{"formula": "t-HfO2:Sr (P42/nmc) with 6.25% Sr on the cation sublattice and 3.12% charge-compensating V_O on the O sublattice", "case": "lattice-matched to the polar phase's (001) plane under 0% biaxial strain, own minimum-energy orientation, cation disorder from a single Hf30Sr2O62 SQS", "xc": "r2SCAN meta-GGA", "remark": "the same calculation in r2SCAN+rVV10 missed its lab check; the tetragonal cell is distorted, and is tetragonal only on average", "mean static relative permittivity at constant strain": 27.1, "static permittivity normal to the film at fixed strain, with its fourfold axis in the film's plane": 29.0, "lowest principal static κ at fixed strain": 23.5, "ε_2^S (static, ε_1^S ≤ ε_2^S ≤ ε_3^S, principal values)": 28.6, "highest principal static relative permittivity at constant strain": 29.3}
{"formula": "monoclinic P21/c HfO2 with 18.8% cation-site Sm doping and 4.69% of O sites vacant for charge compensation", "case": "unstressed, disorder represented by a single Hf26Sm6O61 quasirandom cell", "xc": "DFT (PBEsol)", "mean static relative permittivity at constant strain": 18.1, "lowest principal static κ at fixed strain": 16.0, "ε_2^S (static, ε_1^S ≤ ε_2^S ≤ ε_3^S, principal values)": 18.7, "highest principal static relative permittivity at constant strain": 19.7}
{"formula": "polar orthorhombic HfO2 (space group Pca2₁)", "case": "(011) thin film under -1% biaxial strain", "xc": "DFT-LDA", "remark": "not checked against measurements", "mean static relative permittivity at constant strain": 20.5, "out-of-plane static dielectric constant at fixed strain": 21.9, "average ion-clamped dielectric constant ε_∞": 5.16, "ε_a at fixed strain (static, long axis)": 18.3, "ε_22(0), electronic plus ionic, at fixed strain": 23.0, "clamped static relative permittivity along the polar axis c": 20.3}
{"formula": "polar orthorhombic (Pca21) ZrO2 with Ca on 3.12% of the cation sites and compensating vacancies on 1.56% of the O sites", "case": "(111) film, biaxial strain ε = 0%, one quasi-random cation arrangement in a Zr31CaO63 cell", "xc": "r²SCAN+rVV10", "remark": "not checked against measurements", "mean static relative permittivity at constant strain": 25.1, "out-of-plane static dielectric constant at fixed strain": 25.6, "average ion-clamped dielectric constant ε_∞": 4.99, "ε_a at fixed strain (static, long axis)": 21.3, "ε_22(0), electronic plus ionic, at fixed strain": 26.3, "clamped static relative permittivity along the polar axis c": 27.7}
{"formula": "tetragonal P42/nmc ZrO2 with In and Ta substituting 3.12% and 3.12% of the cations, respectively", "case": "unstressed, disorder represented by a single Zr30InTaO64 quasirandom cell", "xc": "r2SCAN meta-GGA", "remark": "the same calculation in r2SCAN+rVV10 missed its lab check; functionals disagree widely", "mean static relative permittivity at constant strain": 78.7, "lowest principal static κ at fixed strain": 18.6, "ε_2^S (static, ε_1^S ≤ ε_2^S ≤ ε_3^S, principal values)": 100.6, "highest principal static relative permittivity at constant strain": 116.9}
{"formula": "monoclinic ZrO2 (P21/c) alloyed with Y and Ta at 6.25% and 6.25% of the metal sites, respectively", "case": "unstressed, disorder represented by a single Zr28Y2Ta2O64 quasirandom cell", "xc": "r2SCAN meta-GGA", "mean static relative permittivity at constant strain": 20.5, "lowest principal static κ at fixed strain": 16.7, "ε_2^S (static, ε_1^S ≤ ε_2^S ≤ ε_3^S, principal values)": 21.6, "highest principal static relative permittivity at constant strain": 23.3}
{"formula": "tetragonal (P42/nmc) Hf0.5Zr0.5O2 with Mg on 3.12% of the cation sites and compensating vacancies on 1.56% of the O sites", "case": "clamped to the polar phase's (001) plane at -2% biaxial strain, in its own lowest orientation, one quasi-random Zr16Hf15MgO63 cell", "xc": "DFT (PBEsol)", "remark": "the same calculation in r2SCAN+rVV10 missed its lab check", "mean static relative permittivity at constant strain": 53.3, "static dielectric constant ε_33 along the film normal (fixed strain, 4-fold axis along the normal)": 19.7, "lowest principal static κ at fixed strain": 19.7, "ε_2^S (static, ε_1^S ≤ ε_2^S ≤ ε_3^S, principal values)": 56.7, "highest principal static relative permittivity at constant strain": 83.5}
{"formula": "perovskite polymorph of LaAlO3", "case": "(001) film at +3% biaxial strain, space group Imma, pseudocubic axes a ≤ b, single domain at 0 K and fixed strain", "xc": "DFT (PBEsol)", "remark": "not checked against measurements", "average static permittivity ⟨ε_s⟩": 33.1, "static out-of-plane permittivity": 24.3, "static relative permittivity along the a axis": 37.5, "static κ along the b axis": 37.5, "c-axis static κ": 24.3}
{"formula": "polar orthorhombic (Pca21) Hf0.5Zr0.5O2", "case": "(111) film at -1% biaxial strain, one quasi-random Hf16Zr16O64 cell", "xc": "DFT-LDA", "remark": "not checked against measurements", "mean static relative permittivity at constant strain": 22.1, "out-of-plane static dielectric constant at fixed strain": 22.8, "average ion-clamped dielectric constant ε_∞": 5.34, "ε_a at fixed strain (static, long axis)": 19.6, "ε_22(0), electronic plus ionic, at fixed strain": 24.2, "clamped static relative permittivity along the polar axis c": 22.5}
{"formula": "rutile TiO2 with 1 Be for Ti and 1 interstitial Be in 16 formula units", "case": "lowest arrangement found, stress-free, space group C2/m, the ideal rutile cell's axes a ≤ b, single domain at 0 K and fixed strain", "xc": "DFT-LDA", "remark": "the same calculation in r2SCAN+rVV10 missed its lab check; the rutile cell is partly reconstructed; the rutile cell can't hold a distortion that may lower it; undoped rutile TiO2 comes out much too soft", "average static permittivity ⟨ε_s⟩": 130, "static relative permittivity along the a axis": 72.7, "static κ along the b axis": 130, "c-axis static κ": 187}
{"formula": "monoclinic P21/c ZrO2 with 3.12% cation-site Mg doping and 1.56% of O sites vacant for charge compensation", "case": "unstressed, disorder represented by a single Zr31MgO63 quasirandom cell", "xc": "r2SCAN meta-GGA", "mean static relative permittivity at constant strain": 19.6, "lowest principal static κ at fixed strain": 16.5, "ε_2^S (static, ε_1^S ≤ ε_2^S ≤ ε_3^S, principal values)": 20.5, "highest principal static relative permittivity at constant strain": 21.8}
{"formula": "Si-substituted anatase TiO2 (2 Si on Ti sites per 8 formula units)", "case": "one special quasirandom structure, unstressed, C2/m, a ≤ b in the ideal anatase setting, single-domain constant-strain response at 0 K", "xc": "DFT (PBEsol)", "remark": "the same calculation in r2SCAN+rVV10 missed its lab check", "average static permittivity ⟨ε_s⟩": 30.9, "static relative permittivity along the a axis": 34.2, "static κ along the b axis": 34.6, "c-axis static κ": 23.8}